{"compound": "SiHMe3 adsorbed on aminated monoclinic HfO2(001), with 3.8 bridging NH2 and 3.8 bridging OH per nm²", "system": "coverage 0.95 per nm², intact", "method": "r2SCAN+rVV10", "remark": "the surface is metastable, as it has a lower form", "shortest bond from adsorbate H to surface Hf [Å]": 2.33}